- a free-standing (100) film of 6 cation layers cut from polar orthorhombic (Pca21) ZrO2, polar axis c, 1×2 cell, bare, doped with 2 Dy for Zr and 1 O vacancy per 51 Å² cell, dopants in the second cation layer: r2SCAN on r2SCAN+rVV10 geometries (remark: not checked against measurements; the doped film is only metastable) solution energy (taking up bixbyite Dy2O3 and giving off monoclinic ZrO2) 0.526 eV per Dy, change on doping in the vacuum-level step (face near the dopants minus far face) -0.38 eV
- a free-standing (001) film of 6 cation layers cut from polar orthorhombic (Pca21) Hf0.5Zr0.5O2, polar axis c, Hf and Zr in alternate planes, 1×2 cell, with 2 × (OH⁻ added on the positive face and H⁺ added on the negative face), doped with 2 Dy for Hf and 1 O vacancy per 53 Å² cell, dopants in the middle layers: one-shot HSE06 on r2SCAN+rVV10 orbitals and geometries (remark: not checked against measurements; includes the doped film's leaving its phase; includes a move of the O vacancy to the surface) solution energy (taking up bixbyite Dy2O3 and giving off monoclinic HfO2) -0.582 eV per Dy